Computed values

According to optB86b-vdW, ZrSe₂ under SnSSe (S-Sn-Se from the bottom), AbC AcB-stacked bilayer (stacking sequence read from the bottom up, capital letters denote anions, lattice-matched by strain) (remark: not checked against measurements; rough, as the gap is nearly or fully closed) has a change in electrostatic potential from the bottom vacuum to the top vacuum of 337.9 mV, an ω_shear (rigid layers) of 16.9 cm-1 and an out-of-plane rigid-layer mode frequency of 31.6 cm-1.
According to transition-state theory on r2SCAN+rVV10, the etch step (*N)2SiCl2 + HF(g) → (*N)SiCl2F + *NH (HF breaking the Si-N back bond; once the site has reacted with 1 HCl; the site also has a dative bond to *NH2) on β-Si3N4(0001) with 6.0 Cl and 6.0 NH per nm² (1.50 nm² cell) (remark: this method missed its lab check on barriers; a barrierless path may exist; includes the relief of any strain from the step before) has a base-10 logarithm of the reaction rate in s⁻¹ per unoccupied site, starting from the gaseous reactant at 1 Torr and 25 °C of -4.7, a base-10 logarithm of the reaction rate in s⁻¹ per unoccupied site, starting from the gaseous reactant at 1 Torr and 250 °C of -1.8 and a base-10 logarithm of the reaction rate in s⁻¹ per unoccupied site, starting from the gaseous reactant at 1 Torr and 600 °C of -0.2.
At the rev-vdW-DF2//r2SCAN+rVV10 level, the reaction GaCl3(g) → GaCl2* + Cl* (dissociative adsorption; GaCl2 goes to the Sb atom and Cl to the Al atom) at two bonded surface atoms (bare Al and bare Sb) on clean (110) surface of AlSb (cell cross-section 1.61 nm² parallel to the surface) (remark: not checked against measurements; other bonds change too) shows a product energy referenced to the separated reactants of -2.06 eV.
At the PBEsol on r2SCAN geometries level, the recoil ejection of F from the surface of H-terminated Si(110) (initially one H per surface Si) with 2.4 H atoms per nm² replaced by F (outward normal impulse on an outermost fluorine atom bound to 1 surface silicon atom, 1.25 nm² simulation cell at 0 K) (remark: the same calculation in r2SCAN missed its lab check on differences between elements' cohesive energies) shows a frozen-geometry removal energy E_rem of neutral F of 6.16 eV.
At the r2SCAN on HSE06 geometries level, Mn on Ga's site next to a vacancy of N in wurtzite GaN (P63mc) (charge +3, spin 2, about Cs symmetry, nucleus: Mn with 3 N at 1.88 to 1.91 Å, part of the defect and with the most spin) (remark: not checked against measurements) shows a nuclear quadrupole coupling constant of ⁵⁵Mn of -109 MHz.
At the RPBE//rev-vdW-DF2 level, the reaction MoO2(acac)2* → MoO2(acac)* + acac* on Mo(110) precovered with 11.4 Si per nm² (1.75 nm² cell, acac: acetylacetonate) (remark: the barrier may be too high, as the path starts above the reactants' lowest state; DFT didn't follow the whole path; it binds differently on the clean surface) shows a transition-state energy relative to that on the clean surface, both referenced to the gas phase of 2.69 eV.
At the binary-encounter-Bethe (BEB) theory on G0W0 levels//ωB97X-D3(BJ) level, gaseous [LiF]2 (name: lithium fluoride dimer) (remark: this method missed its lab check) shows a σ_max (total electron-impact ionization) of 5.45 Å².
According to r2SCAN+rVV10, initially bare amorphous Al2O3, after adsorbing 14.4 HCl per nm² (1.11 nm² cell) (remark: a rebuilt layer, which a real surface needn't reach; one patch of a glass that a learned potential made) has a q_Al from Bader analysis before modification, averaged over surface Al that will bond to 1 added Cl of 2.58 e, a q_Al from Bader analysis, averaged over surface Al with 1 bonded added Cl, after modification of 2.57 e, an average initial length of the Al–O back bonds left unbroken by the modification, for surface Al atoms that bond to 1 added Cl of 1.788 Å and a d_bb(Al–O), mean over intact back bonds, after modification, surface Al bonded to 1 added Cl of 1.839 Å.
At the LAK on r2SCAN geometries level, a Ga atom (bonded to 4 O; 3.91 Å from the defect) at an O vacancy holding one H (charge +1; as H on metal; the missing O was bonded to 1 In and 2 Ga; nearest metals Ga at 1.7 Å, Ga at 1.8 Å, In at 2.6 Å, Ga at 3.3 Å and In at 3.7 Å) in a-In-Ga-O (cation ratio In:Ga = 1:5) (remark: such values missed their lab check; a learned potential made the glass) shows a ⁷¹Ga quadrupole coupling C_Q (eQV_zz/h) of -22.3 MHz.
At the r2SCAN meta-GGA level, a Ga atom (neighbours O at 1.82, 1.84, 1.84 and 1.84 Å; nearest metal In at 2.97 Å; 4.52 Å from the defect) at an O vacancy (charge +1; the missing O was bonded to 2 Ga and 1 Zn; nearest metals Ga at 1.7 Å, Zn at 1.7 Å, Ga at 2.9 Å, Ga at 3.1 Å and Ga at 3.3 Å) in amorphous In-Ga-Zn-O (In:Ga:Zn = 1:4:1) (remark: not checked against measurements; a learned potential made the glass; this method's Ga and In couplings were 30 to 70% too small in two measured radicals; the isotropic part lacks core polarization; this form is never the stable one in HSE06) shows an isotropic ⁶⁹Ga hyperfine interaction A_iso of 68.0 MHz, a smallest-magnitude principal value of the ⁶⁹Ga hyperfine tensor of 65.6 MHz, an intermediate-magnitude principal component of the gallium-69 hyperfine interaction of 66.0 MHz and a largest-magnitude ⁶⁹Ga A-tensor principal component of 72.4 MHz.
According to DD-PBE0 on HSE06 geometries, a pair made of a Mg-for-In substitution and a Zr-for-In substitution in bixbyite diindium trioxide (#206) (charge +1, spin 1/2, on the In site with 6 O at a mean 2.18 Å and the In site with 6 O at a mean 2.19 Å, about C1 symmetry, nucleus: In with 6 O at 2.12 to 2.29 Å, 2.29 Å from the atom with the most spin) has an e²Qq/h of ¹¹⁵In of 184 MHz and a N↑ − N↓ in the atom's Voronoi cell of -0.005 electrons.
At the ωB97M-V/SMD//B3LYP-D4 level, the aqueous hydrolysis by water of the Ge-O bond in the germanium silicate cluster model GeF₃-OSi(OH)₃ (neat H₂O, 3 added explicit H₂O, associative route other than the lowest-lying one located) (remark: this method missed its lab check) shows an activation free energy at 25 °C (largest rise from the reactants or any earlier minimum) of 51.3 kJ mol⁻¹.
At the CCSD(T) with measured sublimation enthalpies and rev-vdW-DF2's formation energy of the solid level, the reaction WO2Cl2(g) + 5 SiH4(g) → WSi2(s) + SiCl2(g) + 2 SiO(g) + 10 H2(g) shows a reaction enthalpy ΔH at T = 298 K of 1.37 eV.
According to ωB97M-V//r2SCAN+rVV10, the ligand transfer F* + TiCl4 → Cl* + TiFCl3, which hands Cl to a top Al atom (originally bonded to 5 F; already with 1 Cl in place of as many F) on α-AlF3(01-12) at its fivefold site (1.92 nm² cell) (remark: not checked against measurements) has a reactant adsorption energy before reaction (negative means binding) of -1.59 eV.
According to r2SCAN+rVV10, an isolated Rh atom on a single MoTe₂ layer has a shortest distance to an Te atom at the transition state of the lowest-barrier hop of 2.52 Å, an adatom z coordinate at the saddle point of the easiest hop, with the clean surface's topmost atom at z = 0 of 1.81 Å, a Bader charge at the saddle point of the lowest-barrier hop of -0.11 e and an absolute Hirshfeld spin moment of the adatom at the saddle point of the easiest hop of 0.74 μ_B.
At the RPBE//rev-vdW-DF2 level, cyclo[C(CH₃)(SiI₂)CHCHCHCH]* → cyclo[C(CH₃)(SiI)CHCHCHCH]* + I* on the Sc/Si-terminated ScSi(010) surface (axes c < a < b) (remark: a pose with a barely broken bond is lower; further bonds break past the saddle) shows an energy barrier for the surface reaction from the adsorbed initial state of 0.24 eV.